Computed values

Mn3SnN (R-3m), O_N, 1 in 6
functional: r²SCAN
DOS within ~0.4 eV of EF: 0.410 states/eV per atom
cell spin magnetic moment: 0.000 μ_B
maximum local spin moment: 3.377 μ_B

Nb2AsP (Imm2)
functional: PBEsol
remark: doubtful: it includes the strain energy of another functional's geometry
enthalpy of formation: -0.89 eV/atom